Calculated properties

anatase TiO2 [I41/amd], Cu dopant on a Ti site, net spin 2 μB at charge -1 and 1 μB at charge -2 / HISS + one-dimensional multiphonon theory with HSE06 coupling (remark: a lower electronic state was found; the host also self-traps holes; other routes probably dominate; such values missed their lab check badly, and real capture can be far faster) / hole trapping cross-section at 300 K, direct multiphonon mechanism, trap charge -2 before capture: 1.6e-19 cm²
perovskite-phase SrZrO3 with Ge occupying 1 of the Zr sites in 8 formula units, stress-free, space group P-1, pseudocubic axes a ≤ b ≤ c, single domain at 0 K and fixed strain / DFT-LDA (remark: not checked against measurements) / dielectric constant along a between fields of ±1 MV/cm: 35.9 / dielectric polarisation induced along a by a 1 MV cm⁻¹ field: 3.09 μC/cm2 / energy stored per unit volume at 1 MV/cm in the a direction: 1.54 J/cm³
gaseous ZnMe(iPr), name: isopropyl(methyl)zinc / binary-encounter-Bethe (BEB) theory on G0W0 levels//ωB97X-D3(BJ) (remark: this method missed its lab check) / peak value of the total electron ionisation cross-section Q_ion: 15.5 Å²
4H-SiC [P63mc], Ba on C's site, 4H polytype, hexagonal (h) C site, charge +2, 2 unpaired electrons, no free-carrier scattering, 1e20 defects/cm³, averaged over directions / PBEsol (partly with r²SCAN force constants) + T-matrix and Boltzmann transport (remark: the same calculation in r2SCAN missed its lab check on dopants that give free carriers; the defect's scattering is probably a little low; leaves out scattering by the defect's spin or reorientation; from a small supercell, whose images affect the defect strongly; sensitive to a small gap between the defect's levels) / lattice contribution to the thermal conductivity at 200 K: 143 W/mK / lattice contribution to the thermal conductivity at 400 K: 93.8 W/mK / lattice contribution to the thermal conductivity at 600 K: 72.4 W/mK
3R-MoS2 [R3m], Gd on Mo's site, with the pure elements as reservoirs / r²SCAN+rVV10 with HSE06 band edges (remark: the guest's 4f shell is frozen; not checked against measurements) / formation energy for E_F in the middle of the band gap: 0.64 eV / favored charge state for the Fermi level at the gap center: -1 e
monoclinic ZrO2, Ga dopant on a Zr site, net spin 2 μB at charge +1 and 1 μB at charge 0, in a metastable form at charge +1 / HSE (remark: the same atoms are lower as another defect; the host also self-traps holes; such energies were too low in their lab check) / E_opt (vertical), hole photoionization to the valence band from charge +1: 1.64 eV
amorphous HfO2 surface at a coverage of 6.7 OH per nm², C atom (in a molecule with no bond to the surface; bonded to 3 H and S) of intact adsorbed MeSO3H, coverage 0.84 per nm² / r²SCAN ΔSCF on r²SCAN+rVV10 geometries (remark: its lab check passed, but had no case like this; one small patch, and a learned potential made the glass; at best metastable, as a reacted form is lower) / C 1s core-level binding energy (CLBE, from the surface's pre-adsorption vacuum level, aligned to one measured peak): 290.32 eV
tungsten interstitial in amorphous TiO2, Fermi level at mid-gap / r²SCAN+rVV10 on r²SCAN geometries (remark: not checked against measurements; a learned potential made the glass) / thermodynamically stable charge state: 6 e
Ga-N bond breaking by HF(aq) in GaN modeled as a GaF2(H2O)-NHGa(OH)2(H2O) cluster, 3 further explicit waters, etchant at 1 mol/L, a path on which the metal first binds the new group / PBE0-D3(BJ)/SMD//B3LYP-D4 (remark: this method missed its lab check; includes the metal's uptake of water; the metal may hold too few waters; forms with a further bridge, which can be much lower, were left out) / ΔG of the reactant complex vs. separated reactants (25 °C): -14.8 kJ/mol / Gibbs energy of activation for TS1 measured from the separated reactants (Ga-F formation and H transfer, 25 °C): 0.5 kJ/mol / ΔG(separated reactants → intermediate) at 25 °C, with the bond still intact and a new ligand other than water on the metal: -24.4 kJ/mol / ΔG(separated reactants → TS2) for Ga–N bond cleavage with transfer of hydrogen at 25 °C: 47.0 kJ/mol / Gibbs energy ΔG of the post-reactive complex relative to the reactants at infinite separation (25 °C): -39.9 kJ/mol
4L GaS (AbbA/BccB/CbbC/BaaB), sites lettered from the bottom, anions in capitals / optB86b-vdW (remark: not checked against measurements) / interlayer distance between the facing atomic planes of layers 1 and 2 from the bottom: 3.135 angstrom / interlayer distance between the facing atomic planes of layers 2 and 3 from the bottom: 3.145 angstrom / interlayer distance between the facing atomic planes of layers 3 and 4 from the bottom: 3.133 angstrom
H_O in the TiN(001)/a-HfO2/TiN(001) stack, 1.8 Å from the electrode's outer plane at interface 1, at a site bonded to 2 Hf + 1 Ti, 8.6×10¹³ per cm² / LAK (remark: one site in one model; only its sign was checked against measurements) / electron barrier shift (positive for an increase in effective work function): -0.09 eV
ZB GaAs, defect pair of a Mg dopant on a Ga site and an O dopant on an As site, charge -2, Cs symmetry, atom: the defect's Mg, with 1 O, 3 As and 3 Ga as neighbours / r²SCAN / highest local vibrational mode (LVM) frequency with only this atom allowed to move: 327 cm⁻¹ / Einstein-oscillator wavenumber ν̃_E for one atom vibrating along its second-stiffest axis in an otherwise rigid lattice: 226 cm⁻¹ / lowest principal Einstein frequency of the atom with the rest of the lattice held fixed: 193 cm⁻¹
wurtzite AlN [P63mc], defect pair of a Sc dopant on an Al site and a Zr dopant on an Al site, in its lowest form at each charge / HSE (remark: its two charges lie on unlike sites or axes; not checked against measurements) / (0/-1) charge transition level above the VBM at -1.5% hydrostatic volume change: 4.781 eV / (0/-1) charge transition level above the VBM at +1.5% hydrostatic volume change: 4.773 eV / Fermi level above E_V at which the stable charge state changes between 0 and -1, with -2% biaxial strain in the (001) plane: 5.258 eV / Fermi level above E_V at which the stable charge state changes between 0 and -1, with +2% biaxial strain in the (001) plane: 4.368 eV / CTL (0/-1) from the valence band edge at -1% strain, [100] uniaxial loading, most favourable orientation: 4.883 eV / CTL (0/-1) from the valence band edge at +1% strain, [100] uniaxial loading, most favourable orientation: 4.713 eV
reaction Ni(CH2CHCH2)(Cp)* → Ni(CH2CHCH2)* + (Cp)* on Ni-terminated δ-Ni2Si(100) (axes b < a < c) precovered with 13.4 Si per nm², 1.05 nm² cell / RPBE//rev-vdW-DF2 (remark: the surface itself rearranges; DFT didn't follow the whole path) / activation barrier relative to the adsorbed reactant: 0.56 eV
fluorinated bixbyite In2O3(111), F areal density 3.4 × 10¹⁴ cm⁻², ligand transfer F* + Al(CH3)3 → CH3* + AlF(CH3)2, which hands CH3 to a top In atom (originally bonded to 3 O and 3 F; already with 1 CH3 in place of as many F), 1.78 nm² cell / RPBE//r²SCAN+rVV10 (remark: r2SCAN+rVV10 missed its lab check on barriers; a higher saddle may lie on the way; other bonds change too; the barrier may be largely the molecule's release from another site) / TS energy relative to separated reactants: 0.92 eV / reverse activation barrier relative to the adsorbed products: 2.25 eV
an extra W atom in amorphous Al3O3N, charge +3, mean over cells / PBEsol on r²SCAN geometries (remark: not checked against measurements; a learned potential made the glass; an electronic state is unsure) / activation barrier for moving 10 Å from the ground-state site: 5.08 eV
amorphous InGaZnO_x (In/Ga/Zn molar ratio 10/1/1), O vacancy (charge +1; the missing O was bonded to 2 In and 1 Ga; nearest metals In at 1.8 Å, In at 2.2 Å, Ga at 2.8 Å, In at 3.2 Å and In at 3.5 Å) / LAK on r²SCAN geometries (remark: not checked against measurements; a learned potential made the glass; it may ionize in a larger cell; this form is never the stable one in HSE06) / RMS field spread σ_B of the whole In, Ga and H EPR hyperfine pattern about its center of gravity: 467.7 mT / rms EPR linewidth ΔB_rms (whole pattern, In, Ga and H hyperfine structure, top-contributing nucleus left out): 15.5 mT / participation ratio (PR) of the spin density as a fraction of a roughly 180-atom cell: 0.032
H2(ads) → 2 H(ads) on Cp-covered Rh(211) (2.2 Cp nm⁻²), 1.78 nm² cell / harmonic transition-state theory on rev-vdW-DF2 (remark: this method missed its lab check on clean surfaces' barriers; the layer rearranges into a higher form than its reference, and a lower one may exist) / log10 of the site-normalized backward rate constant in s⁻¹ at unit coverages, 300 °C: 5.8 / log10 of the reactive sticking coefficient at 300 °C, neglecting site blocking by the layer: -0.9
three-step thermal Pt ALD on Pt(111) with Pt(CH3)2(cod) as the precursor, then O2, then CH3OH as co-reactants, doses: 10 Pa for 2 s then 100 Pa for 10 s then 100 Pa for 10 s, with 5 s purges, cod: 1,5-cyclooctadiene / a mean-field microkinetic model on optB88-vdW//rev-vdW-DF2 (worse than guessing on published processes) (remark: this model missed its lab check; depends on steps whose barriers are unknown; the precursor already loosens a ligand as it lands; the model has no sink for the precursor's carbon, so any that stays limits growth; self-limited growth, with solid C favoured) / net Pt GPC at 200 °C: 1.2 atoms/nm²
perovskite-structured KNbO3, (110) film at -2% biaxial strain, space group Amm2 / DD-PBE0 on r²SCAN+rVV10 geometries (remark: not checked against measurements) / theoretical band gap E_g: 3.45 eV
Mo(C6H6)(CO)3 on CO/Mo(110) at a precoverage of 9.1 CO/nm², 1.75 nm² cell / optB88-vdW//rev-vdW-DF2 (remark: the same calculation in rev-vdW-DF2 missed its lab check on clean surfaces) / binding energy to the surface (negative if bound): -4.67 eV
hydroxylated α-cristobalite SiO2(101) (single silanols, 4.9 OH/nm²), band of the rock of CH3 bonded to Si (the 3rd highest in wavenumber of 3 such; one mode per cell) at the reacting site before the step O-SiMe3* + ZnEt2 → O-ZnEt* + SiMe3Et (earlier: SiMe3(NMe2) binds at O-H and loses NMe2 as HNMe2), 1.6 nm² cell / rev-vdW-DF2 (remark: not checked against measurements; less sure, as it couples to atoms that were held) / I_IR per cell (E ⊥ surface): 0.0 km/mol
the gas-phase dissociative electron attachment e⁻ + TeMe(NiPr2) → TeMe⁻ + NiPr2 / PBE0-D3(BJ)//ωB97X-D3(BJ) (remark: not checked against measurements) / thermochemical threshold at 0 K: 0.03 eV
a regular As-As bond with added NH near the interface of Al2O3 on As-terminated GaAs(001), 1.0 Å into the GaAs from interface 1, the upper As-terminated (001) face of GaAs against Al2O3 / HSE (remark: one site in one model; a lower structure may be missing; the passivant doesn't stay bonded at the defect; includes a wider rearrangement of the stack; not checked against measurements) / passivation reaction energy (negative if exothermic) exchanging atoms with N2 molecules and H2 molecules at a Fermi level at mid-gap of GaAs: -1.01 eV / passivation reaction energy (negative if exothermic) from NH3, releasing H2 (Fermi level at mid-gap of GaAs): 0.11 eV